Calculated properties

- ordered HgGeAs0.5P1.5 [C2, monoclinic]: Boltzmann equation in r²SCAN coherence fraction κC/(κP + κC) at 300 K from r2SCAN BTE calculations 2.73 %, average phonon linewidth-to-frequency ratio at 300 K from the Boltzmann transport equation with r2SCAN 1.49 %